{"formula": "cubic diamond (carbon)", "case": "C_i-As_C pair, charge +2, spin 1/2, about Cs symmetry, nucleus: C with 4 C at 1.48 to 1.58 Å, 2.2 Å from the atom with the most spin, mean of 2 alike", "xc": "HSE06", "principal ¹³C hyperfine value (smallest in size) [MHz]": 22.6, "principal ¹³C hyperfine value (middle in size) [MHz]": 23.3, "principal ¹³C hyperfine value (largest in size) [MHz]": 30.8, "core-polarization part of the isotropic ¹³C hyperfine coupling [MHz]": -1.49}